## orthorhombic yttrium nickel silicide Y₃Ni₂Si₂ (#71)
DFT (PBEsol) results
volume per atom: 19.5 Å³/atom

## CdMg3Te4 (Pmm2)
r2SCAN meta-GGA results
volume per atom: 34.1 Å³/atom